With r2SCAN+rVV10//rev-vdW-DF2, we obtain for CH₃OH(ads) → CH₃O(ads) + H(ads) on Al-terminated RuAl(100) (remark: not checked against measurements) a reaction energy (each species adsorbed separately) of -0.71 eV.

With optB88-vdW//rev-vdW-DF2, we obtain for the cleavage of adsorbed NHN into adsorbed NH and one N adatom on the (N,Ti)-terminated (100) face of TiN (remark: not checked against measurements) a reaction energy (each species adsorbed separately) of 0.54 eV.

Calculations on the reaction CHC(CH)OH* → CHCOH* + CH* on Ni(111) with r2SCAN+rVV10//rev-vdW-DF2 (remark: not checked against measurements) yield a reaction energy (each species adsorbed separately) of -0.04 eV.

With optB88-vdW//rev-vdW-DF2, we obtain for CH₃C(CH)(CH₃)NH₂(ads) → CH₃C(C)(CH₃)NH₂(ads) + H(ads) on the Rh(111) surface (remark: not checked against measurements) a reaction energy (each species adsorbed separately) of -0.20 eV.

Calculations on the reaction O-H* + MoO2Cl2 → O-MoO2Cl* + HCl at a full inhibitor layer of aniline (bound by aniline + OH* → C6H6N* + H2O; 4.2 per nm²) on amorphous HfO₂ with 6.7 OH/nm² (1.19 nm² periodic slab model) with rev-vdW-DF2//r2SCAN+rVV10 (remark: not checked against measurements; one patch of a glass that a learned potential made) yield a reaction energy (from the separated reactants to the separated products) of 0.25 eV.

With RPBE//r2SCAN+rVV10, we obtain for the reaction Ge2H6(g) → GeH3* + GeH3* (dissociative adsorption) at two bonded surface atoms (bare Si and bare Si) on Si(110) surface with its remaining dangling bonds terminated by H (1.25 nm² simulation cell) (remark: not checked against measurements; other bonds change too; the product isn't quite the equation's) a reaction energy (from the separated reactants to the product) of -0.24 eV.

With ωB97M-V//r2SCAN+rVV10, we obtain for the reaction O-H* + Ge2H6 → O-GeH2(GeH3)* + H2 on methylated amorphous SiO2 (a model of SiOCH), with 2.8 Si-CH3 and 1.4 OH per nm² (1.45 nm² cell) (remark: not checked against measurements; one patch of a glass that a learned potential made; the slab may have a lower form) a reaction energy (from the separated reactants to the adsorbed products) of -0.47 eV, a reaction energy (from the separated reactants to the separated products) of -0.41 eV and a desorption energy of the gaseous product of 0.07 eV.

With optB88-vdW//rev-vdW-DF2, we obtain for the dissociation of adsorbed Al(N(CH₃)₂)3 into adsorbed Al(N(CH₃)₂)2 and N(CH₃)₂ on Al/Co-terminated CoAl(110) (remark: this method puts whole depositions too far uphill) a reaction energy (each species adsorbed separately) of 0.05 eV.